Calculated properties

r²SCAN+rVV10 gives neutral V$_{W}$ (site 1 of 2) in NbS$_{8}$TaW$_{2}$ [P3m1, trigonal] (36-atom host supercell) an average outward movement of the atoms coordinating the defect site of 0.049 angstrom and a displacement d$_{max}$ of the most displaced host atom of 0.324 angstrom.